Computed values

Task: estimate the rev-vdW-DF2 result for the step CH$_3$OH* → CH$_2$OH* + H* on DMPD-precovered Ru(10$\bar{1}$5) (1.2 DMPD/nm²) (1.69 nm² cell, dmpd: 2,4-dimethylpentadienyl) (remark: this method missed its lab check on clean surfaces' barriers; any barrier to entering the layer is left out).
Answer: energy of the transition state relative to the gas-phase reactant -0.42 eV

Q: What does r2SCAN meta-GGA give for diffusion of Mg along the Σ11 (113)[1$\bar{1}$0] symmetric tilt GB in fcc Cu (remark: this method missed its lab check)?
A: The segregation energy from its most stable site in bulk Cu (negative if bound) is -0.24 eV.

Task: estimate the LAK on r2SCAN geometries result for an O atom (bonded to 2 In and 2 Zn; 2.36 Å from the defect) at an O vacancy (charge +2; the missing O was bonded to 2 In, 1 Ga and 1 Zn; nearest metals Ga at 1.6 Å, Zn at 1.9 Å, In at 2.5 Å, In at 2.7 Å and In at 3.3 Å) in amorphous In-Ga-Zn-O (In:Ga:Zn = 2:1:2) (remark: such values missed their lab check; a learned potential made the glass; includes a lasting rearrangement of the glass).
Answer: quadrupole coupling C_Q of ¹⁷O -2.85 MHz

Task: estimate the r2SCAN meta-GGA result for the V_Al–Cl complex in platinum dialuminide (PtAl$_2$) (Fm$\bar{3}$m) (remark: not checked against measurements; the lowest interstitial has a host atom off its site, which may take a high barrier to reach; in the undisturbed crystal it would dissolve less, bind to vacancies much more strongly and perhaps move faster).
Answer: log10 of the vacancies per host atom needed to trap half of the Cl (100 °C) -8.1, log10 of the vacancies per host atom needed to trap half of the Cl (400 °C) -4.3 and log10 of the vacancies per host atom needed to trap half of the Cl (800 °C) -2.6

Q: What does B3LYP-D4/C-PCM give for the intermediate in the aqueous cleavage of the Si-O bond of Si(CH3)(OH)2-OH (a cluster model of a low-k organosilicate) by OH⁻ (3 further explicit waters, etchant at 1 mol/L, associative path; at this point: adduct)?
A: The Si-O distance (bond to the leaving group) is 1.717 Å.

Task: estimate the DD-r2SCAN result for the B–vacancy complex (B$_{Si}$–Va$_{Si}$) in beta-silicon carbide (in its lowest form at each charge) (remark: the spin is unsure; not checked against measurements).
Answer: relaxation volume (charge -1, Fermi level at the valence band top) -2.6 Å³, relaxation volume (charge -1, Fermi level at the conduction band bottom) -2.3 Å³, slope of the formation energy with tensile biaxial strain in the (001) plane (charge -1, Fermi level at the valence band top, minimum over orientations) 22 meV/%, slope of the formation energy with tensile biaxial strain in the (001) plane (charge -1, Fermi level at the valence band top, maximum over orientations) 65 meV/%, slope of the formation energy with tensile strain under uniaxial stress along [110] (charge -1, Fermi level at the valence band top, minimum over orientations) 11 meV/% and slope of the formation energy with tensile strain under uniaxial stress along [110] (charge -1, Fermi level at the valence band top, maximum over orientations) 35 meV/%

Task: estimate the PBEsol ΔSCF on r2SCAN geometries result for the As–Sn complex (As$_{Ga}$–Sn$_{Ga}$) in gallium(III) arsenide (GaAs) (charge +1, atom: Sn with 4 As at 2.57 to 2.61 Å, part of the defect) (remark: such values missed their lab check, which had only other elements; one k-point can split like atoms by about 0.3 eV).
Answer: core-level Sn 3d binding-energy shift (relative to Sn on Ga's site at charge +1) -0.19 eV

Q: What does PBEsol on rescaled r2SCAN geometries give for a free-standing (110) nanofilm (thickness 3.95 nm) of iridium (Ir) (Fm$\bar{3}$m) (29 atomic layers) (remark: not checked against measurements)?
A: The excess energy over the bulk crystal (0 K) is 0.150 eV/atom and the excess energy per nominal surface area (0 K) is 3.35 J/m².

Task: estimate the RPBE ΔSCF on r2SCAN+rVV10 geometries result for an S atom (bonded to 2 O, and to Ni of the surface) of intact adsorbed SO2 on bare Pnma-NiSi(010) (shortest cell edge along b) (coverage 0.89 per nm²) (remark: not checked against measurements; the thin slab distorts; the surface is metastable, as it has a lower form).
Answer: core-level S 2p3/2 binding-energy shift (relative to S bonded to 2 O in gaseous SO2, after adding the adsorbate-free surface's work function) -5.23 eV

Task: estimate the DFT (PBEsol) result for the band of the Mo-O stretch of O bonded to Al and Mo (one mode per cell) at the reacting site after the step O-MoCl4* + H2O → O-MoCl3(OH)* + HCl (earlier: MoCl5 binds at O-H and loses Cl as HCl) on hydroxylated α-Al$_2$O$_3$(0001) (15.3 bridging OH/nm²) (1.4 nm² cell) (remark: the product may have lower forms).
Answer: mean length of the stretching bonds 1.734 Å

Task: estimate the PBEsol on HSE06 geometries result for La on Hf's site next to Zr on Hf's site in monoclinic HfO2 (P21/c) (charge 0, spin 1/2, about C1 symmetry, nucleus: Zr with 7 O at 1.97 to 2.27 Å, part of the defect, 3.89 Å from the atom with the most spin) (remark: the isotropic part lacks core polarization).
Answer: axial ⁹¹Zr hyperfine coupling b (A∥ = a + 2b) -0.07 MHz

Task: estimate the HSE06 hybrid DFT result for the Al–P complex (Al$_{Si}$–P$_{Si}$) in zirconium orthosilicate (ZrSiO$_4$) (I4$_1$/amd) (charge +1, spin 1/2, about Cs symmetry, nucleus: Al with 4 O at 1.71 to 1.81 Å, part of the defect, 1.81 Å from the atom with the most spin) (remark: the isotropic part lacks core polarization).
Answer: isotropic ²⁷Al hyperfine coupling a -22.0 MHz and axial ²⁷Al hyperfine coupling b (A∥ = a + 2b) 1.44 MHz

Task: estimate the HISS result for an O vacancy with added 2 H near the interface of amorphous HfO2 on amorphous SiO2 (2.0 Å into the amorphous HfO2 from interface 1) (remark: one site in one model; a metastable level in HSE06; the same calculation in HSE06 missed its lab check).
Answer: transition level above valence band of amorphous HfO2 (+2/+1) 5.58 eV and transition level above valence band of amorphous HfO2 (+1/0) 2.99 eV

Q: What does PBEsol on rescaled r2SCAN geometries give for an extra Br atom in amorphous TaN (in one cell, at the most stable site, with nearby atoms Ta 2.55, N 2.81, N 2.84, N 2.86, Ta 2.86, Ta 2.92, Ta 3.00, Ta 3.06, Ta 3.14 Å away, without zero-point energy) (remark: not checked against measurements; a learned potential made the glass)?
A: The solution energy at the most stable site (per atom, from Br2 gas) is -0.35 eV.

Task: estimate the ωB97M-V/C-PCM//B3LYP-D4 result for the cleavage of the Si–O bond by aqueous OH⁻ in the Si(OSiH$_3$)F$_2$-OSiH$_3$ cluster model of SiO$_2$ (2 further explicit waters, etchant at 1 mol/L, associative path) (remark: this method missed its lab check).
Answer: Gibbs energy barrier at 25 °C (largest rise from the reactants or any minimum reached first) 60.3 kJ/mol and log10 of the Eyring rate per bond in s⁻¹ (25 °C, 1 mol/L of etchant) 2.2

Q: What does ωB97M-V/SMD//B3LYP-D4 with no outer waters give for Cr(NO$_3$)(OH)(H$_2$O)$_4$⁺ (aq) (octahedral, quartet, ligand bound by 1 O; ligand, in any protonation state: nitrate) (remark: a structure keeps a stray imaginary mode)?
A: The Wiberg bond order from Cr to the ligand's O is 0.37, the Wiberg bond order from Cr to hydroxide is 0.70, the lowest Wiberg bond order from Cr to water is 0.27 and the highest Wiberg bond order from Cr to water is 0.33.

Q: What does HSE06 hybrid DFT give for V_Ge near the SiO$_2$/Ge(001) interface (4.9 Å into the Ge from interface 1, at a site bonded to 4 Ge) (remark: one site in one model; one charge is only metastable; not converged with the cell's size; this method missed its lab check)?
A: The vertical level above valence band of Ge (charge +1 to 0) is -0.14 eV, the relaxation energy after the vertical transition (charge +1 to 0) is 0.20 eV and the mass-weighted displacement ΔQ between the charge states (+1/0) is 4.3 amu^½ Å.

Task: estimate the transition-state theory with Eckart tunneling on ωB97M-V//ωB97X-D3(BJ) result for the gas-phase ligand exchange AlH(C2H5)2 + SiH4 → AlH2(C2H5) + SiH3CH2CH3 (remark: not checked against measurements).
Answer: log10 of the reaction probability per collision (100 °C, high-pressure limit) -17.8, log10 of the reaction probability per collision (200 °C, high-pressure limit) -15.1, log10 of the reaction probability per collision (300 °C, high-pressure limit) -13.4 and log10 of the reaction probability per collision (400 °C, high-pressure limit) -12.1

Task: estimate the HSE06 hybrid DFT result for substitutional Zn on an Hf site near the amorphous HfO$_2$/amorphous InGa$_3$Zn$_2$O$_8$ interface (2.5 Å into the amorphous HfO2 from interface 2, at a site bonded to 6 O) (remark: one site in one model).
Answer: net spin moment (charge state -1) 1 μB, length of the Zn atom's shortest bond, to O (charge state -1) 1.919 Å, intrinsic atomic orbital (IAO) charge of the Zn atom (charge state -1) 1.52 e and largest Hirshfeld spin of one atom, on O (charge state -1) 0.80 μB

Task: estimate the RPBE on rescaled r2SCAN geometries result for a free-standing (100) nanofilm (thickness 0.67 nm) of niobium phosphide (NbP) (I4$_1$md) (4 atomic layers, with 2.6 N atoms/nm² adsorbed in an ordered layer on the top face, 300 K, current along [001]) (remark: not checked against measurements; functionals differ widely on its moments).
Answer: ballistic conductance per width (Fermi level shifted by -0.2 eV) 1.00 G₀/nm, ballistic conductance per width (Fermi level shifted by -0.1 eV) 1.45 G₀/nm, ballistic conductance per width (Fermi level shifted by +0.1 eV) 2.20 G₀/nm and ballistic conductance per width (Fermi level shifted by +0.2 eV) 1.98 G₀/nm

Task: estimate the ωB97X-D3(BJ) result for gaseous GeH3OC(CH3)(CHC(CH3)(O)).
Answer: dipole moment 2.52 D

Q: What does HSE06-D3(BJ)//r2SCAN+rVV10 give for the reaction H* + H* → H2(g) (recombinative desorption) at two bonded surface atoms (Ga-H and N-H) on otherwise clean GaN(10$\bar{1}$0) containing one Sc in the nearest equivalent top site not bonded to the site (1.32 nm² cell) (remark: r2SCAN+rVV10 missed its lab check on barriers)?
A: The activation barrier is 2.48 eV and the reverse barrier (from the adsorbed products) is 0.71 eV.

Task: estimate the RPBE//rev-vdW-DF2 result for the reaction SiHI3* → SiHI2* + I* on Si-terminated Mo5Si3(110) (remark: not checked against measurements).
Answer: reaction energy (each species adsorbed separately) -2.07 eV

Task: estimate the r2SCAN meta-GGA result for C on N's site next to Ge on Al's site in wurtzite AlN (P63mc) (charge -2, atom: C with 3 Al at 1.92 to 1.93 Å and 1 Ge at 1.96 Å, part of the defect).
Answer: Bader charge of C (ground state) -2.56 e